DFT results

Na substituting for Zr (8-fold site) in Zr3GeO8 (I-42m) (1 in 6) was studied in DFT-PBEsol, where its energy of substitution equals 11.83 eV.